Computed values

Within r²SCAN ΔSCF on HSE06 geometries, a Si atom (bonded to 1 H at 1.47 Å, 1 O at 1.78 Å and 2 C at 1.85 Å; 0.7 Å from the defect's centre; 0.1 Å into the 4H-SiC from the interface) at a Si dangling bond (backed by three C) with added H (charge +1; spin moment 1 μB; 0.5 Å into the amorphous SiO2 from the interface) in a stack of SiO2/4H-SiC(1-100) (remark: atoms' shifts narrowly missed their lab check; one small model of the interface; the mean of any spin-split line; the defect has rebonded away from its first site; the frozen core made Si's shifts 12% too large in test molecules) is found to have a shift in the silicon 2p core-electron binding energy from its mean inside the pristine 4H-SiC of 1.66 eV.
Within PBEsol ΔSCF on HSE06 geometries, a Si atom (bonded to 1 P at 2.31 Å and 3 Si at 2.35 to 2.37 Å; bonded to the added P; 1.8 Å into the Si from the Si/SiO2 interface at the channel's lower face) at a Si dangling bond (backed by two Si and one O) with P in place of the Si (charge 0; 0.4 Å into the Si from the Si/SiO2 interface at the channel's lower face) in a stack of HfO2/SiO2 on a (001)-oriented silicon substrate (remark: atoms' shifts narrowly missed their lab check; one small model of the interface; the frozen core made Si's shifts 12% too large in test molecules) is found to have a Si 2p binding energy shift with respect to the average in the interior of defect-free silicon of 0.05 eV, an initial-state component of the Si 2p binding-energy shift, referenced to the average peak position inside the pristine silicon of -0.03 eV and a Si 2p BE shift due to core-hole screening, relative to the mean line inside the Si in the absence of the defect of 0.08 eV.
A Si atom (bonded to 1 C at 1.86 Å and 3 Si at 2.33 to 2.40 Å; bonded to the added C; 0.7 Å into the Si from the interface) at a Si dangling bond (backed by three Si, a model of the Pb1 centre) with added CH3 (charge 0; 0.5 Å into the amorphous SiO2 from the interface) in a stack of SiO2 on (001) silicon was studied in HSE06 ΔSCF (remark: atoms' shifts narrowly missed their lab check; one small model of the interface; the frozen core made Si's shifts 12% too large in test molecules), where its Si 2p binding energy shift with respect to the average in the interior of defect-free silicon equals 0.06 eV.
A Si atom (bonded to 1 O at 1.66 Å, 1 Ge at 2.32 Å and 2 Si at 2.32 to 2.61 Å; 1.4 Å from the defect's centre; 0.9 Å into the Si0.5Ge0.5 from the interface) at an O vacancy (charge 0; 0.4 Å into the Si0.5Ge0.5 from the interface) in a stack of SiO2 on the (001) surface of Si0.5Ge0.5 constrained in plane to the silicon lattice was studied in PBEsol ΔSCF on HSE06 geometries (remark: atoms' shifts narrowly missed their lab check; one small model of the interface; the alloy is an ordered stand-in; the frozen core made Si's shifts 12% too large in test molecules), where its Si 2p binding energy shift with respect to the same atom without the defect equals -0.54 eV, its Si 2p binding-energy shift excluding final-state screening, vs. the same atom with no defect equals -0.05 eV and its core-hole screening contribution to the Si 2p shift with respect to the same atom in the absence of the defect equals -0.49 eV.
Within r²SCAN ΔSCF on HSE06 geometries, a Si atom (bonded to 4 O at 1.61 to 1.67 Å; 3.8 Å from the defect's centre; 0.8 Å into the amorphous SiO2 from the interface) at interstitial O (charge +2; 1.8 Å into the amorphous HfO2 from the interface) in a stack of amorphous HfO2 on an amorphous SiO2 substrate (remark: atoms' shifts narrowly missed their lab check; one small model of the interface; includes a wider rearrangement of the stack; atoms move off their sites; the frozen core made Si's shifts 12% too large in test molecules) is found to have a Si 2p binding energy shift relative to the average inside the defect-free amorphous SiO2 of 0.66 eV.
Within PBEsol ΔSCF on HSE06 geometries, a Si atom (bonded to 1 F at 1.59 Å, 2 O at 1.60 to 1.62 Å and 1 Si at 2.32 Å; bonded to the added F; 1.3 Å into the amorphous SiO2 from the interface) at a Si dangling bond (backed by two O and one Si) with added F (charge 0; 1.7 Å into the amorphous SiO2 from the interface) in a stack of SiO2 on the (110) surface of Si0.75Ge0.25 constrained in plane to the silicon lattice (remark: atoms' shifts narrowly missed their lab check; one small model of the interface; the frozen core made Si's shifts 12% too large in test molecules; includes this model's interface dipole) is found to have a ΔEB(Si 2p) with respect to the mean EB inside the Si0.75Ge0.25 without the defect of 2.49 eV, an initial-state part of ΔEB(Si 2p) w.r.t. the mean EB of interior sites in Si0.75Ge0.25 with the defect absent of 1.09 eV and a contribution of final-state effects to the silicon 2p XPS peak shift from the mean position inside the Si0.75Ge0.25 without the defect of 1.40 eV.
Gold replacing silicon in 4H-SiC (4H polytype, charge -3, on the Si site with 4 C at 1.89 to 1.90 Å, atom: Si with 4 C at 1.79 to 1.91 Å, 3.1 Å from the defect) was studied in PBEsol ΔSCF on r²SCAN geometries (remark: such values missed their lab check; the frozen core may make Si's shifts 10 to 20% too large), where its Si 2p BE shift referenced to the same crystallographic site in the pristine host equals -1.41 eV and its ΔEB(Si 2p) relative to the perfect-crystal Si site average equals -1.39 eV.
A Si atom (bonded to 3 N at 1.72 to 1.82 Å; 1.7 Å from the defect's centre; 0.8 Å into the amorphous Si3N4 from the interface at the N face (000-1) of Al0.25Ga0.75N) at an N vacancy (charge +1; 0.8 Å into the Al0.25Ga0.75N from the interface at the N face (000-1) of Al0.25Ga0.75N) in a stack of Si3N4 on the polar faces of Al0.25Ga0.75N was studied in HSE06 ΔSCF (remark: atoms' shifts narrowly missed their lab check; one small model of the interface; the frozen core made Si's shifts 12% too large in test molecules), where its Si 2p binding energy shift with respect to the same atom without the defect equals 0.13 eV.